Simulation summary

Na3TcF8 in Pm-3m | r2SCAN meta-GGA | electron effective mass m_n* (density of states) 46 m0 | effective density of states at the conduction band edge at 300 K 7.9e+21 per cm³ | separation between the lowest conduction band and the next one of the same spin 0.00 eV | m_h* (DOS) 42 m0 | VB effective density of states at 300 K 6.9e+21 per cm³ | splitting between the top valence band and the next same-spin band 0.00 eV
Rb5H3Cl2 in No. 12 | r²SCAN+rVV10 | electron effective mass m_n* (density of states) 0.90 m0 | effective density of states at the conduction band edge at 300 K 2.2e+19 per cm³ | energy of the next conduction band above the lowest one 0.56 eV | hole effective mass m_h* 6.1 m0 | m_h* (DOS) 9.0 m0 | VB effective density of states at 300 K 6.8e+20 per cm³
CdMnCr4Se8 in No. 216 | r2SCAN meta-GGA | electron effective mass m_n* (density of states) 1.1 m0 | effective density of states at the conduction band edge at 300 K 2.7e+19 per cm³ | separation between the lowest conduction band and the next one of the same spin 0.07 eV | spin splitting between the conduction band edges 0.37 eV | hole effective mass m_h* 2.0 m0 | m_h* (DOS) 2.7 m0
cubic zinc sulfide | r2SCAN meta-GGA | electron effective mass m_n* (density of states) 0.20 m0 | effective density of states at the conduction band edge at 300 K 2.2e+18 per cm³ | energy of the next conduction band above the lowest one 4.00 eV | hole effective mass m_h* 0.76 m0 | m_h* (DOS) 2.2 m0 | VB effective density of states at 300 K 8.3e+19 per cm³ [lab value: hole mass 0.59 m_e (zincblende, 300 K)]
Pb2SnS4 in Cmmm | r²SCAN+rVV10 | electron effective mass m_n* (density of states) 0.51 m0 | effective density of states at the conduction band edge at 300 K 9.1e+18 per cm³ | energy of the next conduction band above the lowest one 1.17 eV | hole effective mass m_h* 0.36 m0 | m_h* (DOS) 0.42 m0 | VB effective density of states at 300 K 6.8e+18 per cm³
Ba6ZrS8 in No. 225 | r²SCAN+rVV10 | electron effective mass m_n* (density of states) 1.6 m0 | effective density of states at the conduction band edge at 300 K 4.9e+19 per cm³ | energy of the next conduction band above the lowest one 0.00 eV | hole effective mass m_h* 1.4 m0 | m_h* (DOS) 5.2 m0 | VB effective density of states at 300 K 3e+20 per cm³
P4N4Br8 in P42/n | r²SCAN+rVV10 | electron effective mass m_n* (density of states) 1.8 m0 | effective density of states at the conduction band edge at 300 K 6e+19 per cm³ | energy of the next conduction band above the lowest one 0.00 eV | hole effective mass m_h* 18 m0 | m_h* (DOS) 13 m0 | VB effective density of states at 300 K 1.2e+21 per cm³
Na3TlPa2Se6 in No. 12 | r²SCAN+rVV10 | electron effective mass m_n* (density of states) 4.8 m0 | effective density of states at the conduction band edge at 300 K 2.6e+20 per cm³ | separation between the lowest conduction band and the next one of the same spin 0.05 eV | m_h* (DOS) 19 m0 | VB effective density of states at 300 K 2e+21 per cm³ | splitting between the top valence band and the next same-spin band 0.05 eV
LaHTe in No. 187 | r2SCAN meta-GGA | electron effective mass m_n* (density of states) 0.37 m0 | effective density of states at the conduction band edge at 300 K 5.7e+18 per cm³ | energy of the next conduction band above the lowest one 1.16 eV | hole effective mass m_h* 0.63 m0 | m_h* (DOS) 0.80 m0 | VB effective density of states at 300 K 1.8e+19 per cm³
MgCr2Sb2(PO4)4 in No. 2 | r²SCAN+U | electron effective mass m_n* (density of states) 2.4 m0 | effective density of states at the conduction band edge at 300 K 9.6e+19 per cm³ | separation between the lowest conduction band and the next one of the same spin 0.01 eV | spin splitting between the conduction band edges 0.09 eV | hole effective mass m_h* 20 m0 | m_h* (DOS) 10 m0
vanadium(III) sulfide in No. 11 | r2SCAN meta-GGA | electron effective mass m_n* (density of states) 4.9 m0 | effective density of states at the conduction band edge at 300 K 2.7e+20 per cm³ | separation between the lowest conduction band and the next one of the same spin 0.00 eV | hole effective mass m_h* 1.8 m0 | m_h* (DOS) 1.5 m0 | VB effective density of states at 300 K 4.6e+19 per cm³
C26H12N4S2 in P-1 | r²SCAN+rVV10 | electron effective mass m_n* (density of states) 3.8 m0 | effective density of states at the conduction band edge at 300 K 1.9e+20 per cm³ | energy of the next conduction band above the lowest one 2.23 eV | hole effective mass m_h* 3.5 m0 | m_h* (DOS) 4.6 m0 | VB effective density of states at 300 K 2.5e+20 per cm³
C15H12FN3O in No. 4 | r²SCAN+rVV10 | electron effective mass m_n* (density of states) 6.7 m0 | effective density of states at the conduction band edge at 300 K 4.4e+20 per cm³ | energy of the next conduction band above the lowest one 0.00 eV | hole effective mass m_h* 4.6 m0 | m_h* (DOS) 9.4 m0 | VB effective density of states at 300 K 7.3e+20 per cm³
RbNaYCl5 in No. 15 | r²SCAN+rVV10 | electron effective mass m_n* (density of states) 3.3 m0 | effective density of states at the conduction band edge at 300 K 1.5e+20 per cm³ | energy of the next conduction band above the lowest one 0.14 eV | hole effective mass m_h* 6.5 m0 | m_h* (DOS) 9.9 m0 | VB effective density of states at 300 K 7.8e+20 per cm³
NaBeF3 in C2/c | r2SCAN meta-GGA | electron effective mass m_n* (density of states) 0.62 m0 | effective density of states at the conduction band edge at 300 K 1.2e+19 per cm³ | energy of the next conduction band above the lowest one 3.09 eV | hole effective mass m_h* 7.9 m0 | m_h* (DOS) 17 m0 | VB effective density of states at 300 K 1.8e+21 per cm³
Ba4Fe3Se10 in P21/c | r²SCAN+rVV10 | electron effective mass m_n* (density of states) 5.3 m0 | effective density of states at the conduction band edge at 300 K 3.1e+20 per cm³ | separation between the lowest conduction band and the next one of the same spin 0.00 eV | hole effective mass m_h* 0.92 m0 | m_h* (DOS) 2.0 m0 | VB effective density of states at 300 K 6.9e+19 per cm³